Simulation summary

When YbCsP2O7 (space group P21/c) is calculated with r2SCAN, the NV (300 K) is 1e+21 cm^-3, the VB1–VB2 splitting in the spin channel of the VBM is 0.00 eV and the splitting between the highest spin-up and highest spin-down valence states is 0.34 eV.

We ran r2SCAN on PtCaH3 (space group C2/c) and found that its energy offset between the first and second valence bands is 0.20 eV.

When C19H14Cl2O2 (space group P-1) is calculated with r2SCAN+rVV10 shifted to the HSE06 gap, the 589 nm refractive index along an indicatrix axis inclined at 20° to a is 1.72, the refractive index (589 nm, 41° from c) is 1.77 and the index of refraction at 589 nm along a principal axis tilted 49° from b is 2.00.

We ran r2SCAN on Co3FeHf4 (space group I4/mmm) and found that its shear elastic modulus is 84.0 GPa, its tensile modulus is 213 GPa, its ν is 0.27, its crystal density is 12.4 g/cm3, its B is 154 GPa and its Ranganathan–Ostoja-Starzewski anisotropy index is 0.04.

We ran r2SCAN on the 121Sb Mössbauer spectrum of Pd2GeSb (space group Pmc21) and found that its antimony isomer shift referenced to InSb is -0.36 mm/s, its e²qQ for Sb is -4.15 mm/s, its principal component of the electric field gradient at the antimony site is 9.47 ×10²¹ V/m² and its EFG asymmetry (Sb) is 0.72.

When half-Heusler SnPtZr is calculated with r2SCAN, the occupation n_4d per Zr atom is 3.0, the occupied Zr 4d band center relative to the valence band maximum is -2.18 eV, the occupation n_5d per Pt atom is 8.9, the occupied Pt 5d band center relative to the valence band maximum is -3.83 eV, the occupation n_5s per Sn atom is 1.4 and the occupied Sn 5s band center relative to the valence band maximum is -7.59 eV.

We ran r2SCAN shifted to the HSE06 gap on Gd2WO6 (space group C2/c) and found that its static index of refraction (electronic only) is 2.09, its high-frequency relative permittivity is 4.38, its index of refraction n for 589 nm light is 2.14, its long-wavelength birefringence is 0.077, its birefringence at 589 nm is 0.086 and its Abbe's number is 33.

When tantalum pentafluoride (space group Pnma) is calculated with r2SCAN + SOC, the valence-band spin splitting Δv is 0.00 meV, the valence-band spin-splitting coefficient α is 0.00 eV Å, the conduction-band spin splitting Δc is 0.00 meV and the spin-splitting parameter α of the conduction band is 0.00 eV Å.

When CuPdZr (space group I4mm) is calculated with r2SCAN, the closest Pd–Cu contact distance is 2.78 Å and the closest Zr–Cu contact distance is 2.78 Å.

When Zr2Ti5Ni2Al (space group P4/mbm) is calculated with r2SCAN, the bare intraband plasma frequency ħω_p is 2.91 eV, the lowest of the three principal unscreened plasma energies is 1.60 eV, the lowest-energy plasmon is 15.94 eV, the −ε′/ε″ (633 nm) is 0.04, the solar absorptance αs (opaque) is 40 % and the luminous transmittance of a 10 nm thick film is 20 %.

When Sn2Pt3Pd3 (space group Pmmm) is calculated with r2SCAN, the closest Pt–Sn contact distance is 2.82 Å, the distance between nearest palladium atoms is 2.83 Å, the closest Pd–Pt contact distance is 2.83 Å and the closest Pd–Sn contact distance is 2.83 Å.

When RaLaCuTe3 (space group Cmcm) is calculated with r2SCAN+rVV10, the occupied Te 5s band center relative to the valence band maximum is -10.45 eV, the occupation n_5p per Te atom is 4.9 and the occupied Te 5p band center relative to the valence band maximum is -2.12 eV.

We ran r2SCAN on Rb2Nb3F9 (space group C2/m) and found that its energy above the convex hull is 0.0 meV atom⁻¹, its cohesion energy is 5.08 eV per atom and its crystal density is 4.17 g/cm3.

When HfMnSb2O8 (space group Cmmm) is calculated with r2SCAN+U, the occupation n_5p per Sb atom is 1.1, the occupied Sb 5p band center relative to the valence band maximum is -6.36 eV, the occupation n_2p per O atom is 5.0 and the occupied O 2p band center relative to the valence band maximum is -4.12 eV.

We ran r2SCAN on Au4Ca3 (space group R-3) and found that its bulk modulus B is 58 GPa.

We ran r2SCAN on Ba3Al2Ge3 (space group Cmcm) and found that its imaginary part of the interband dielectric function at 3 eV is 20 and its imaginary part of the interband dielectric function at 5 eV is 5.7.